Calculated properties

crystal & space group & system & functional & remark & isotropic ¹⁴N hyperfine coupling a [MHz] & axial ¹⁴N hyperfine coupling b (A∥ = a + 2b) [MHz] & quadrupole coupling eQVzz/h of ¹⁴N [MHz] & net spin on the atom (in its Voronoi cell) [electrons] \\
\hline
β-Si₃N₄ & P6₃/m & Ge_Si, charge -1, spin 1/2, about Cs symmetry, nucleus: N with 2 Si at 1.70 Å and 1 Ge at 1.88 Å, 1.88 Å from the atom with the most spin & PBEsol on HSE06 geometries & this charge is never the stable one & 19.8 & 1.30 & -2.37 & 0.034 \\